First-principles data

crystal  system  theory  remark  result
Si$_3$N$_4$ (amorphous, 4.3 NH$_2$ + 4.3 NH per nm²)  C atom (in C11H20O2; bonded to 2 C and O) of reacted 2,2,6,6-tetramethyl-3,5-heptanedione (enol) (inserted into a surface Si-N bond), adsorption density 0.43 nm⁻²  r²SCAN+rVV10  one small patch, and a learned potential made the glass; the surface is metastable, as it has a lower form; other products may be lower  shortest bond length C-C 1.34 Å; longest bond length C-C 1.52 Å; bond length C-O 1.36 Å; height above the adsorbate-free surface's top heavy atom 1.5 Å
hydroxylated anatase TiO$_2$(001) surface (4.7 terminal OH/nm²)  C atom (in C11H19O2Ti; bonded to 3 C and Ti; one of 5 alike) of the adsorbed product of the step O-Ti(C5Me5)(OMe)2* + H2O → O-Ti(C5Me5)(OH)(OMe)* + MeOH (earlier: Ti(C5Me5)(OMe)3 binds at O-H and loses OMe as MeOH), adsorption density 0.78 nm⁻²  r²SCAN+rVV10  the real surface's full reconstruction is left out; the product may have lower forms  shortest bond length C-C 1.41 Å; longest bond length C-C 1.49 Å; bond length C-Ti 2.41 Å; height above the adsorbate-free surface's top heavy atom 3.2 Å
bare Ir(111) slab  C atom (in C7H9Ru; bonded to 3 C and Ru) of the adsorbed product of the step Ru(EtCp)2 → Ru(EtCp)* + EtCp*, adsorption density 0.98 nm⁻²  r²SCAN+rVV10  the product may have lower forms  shortest bond length C-C 1.42 Å; longest bond length C-C 1.49 Å; bond length C-Ru 2.29 Å; height above the adsorbate-free surface's top heavy atom 3.7 Å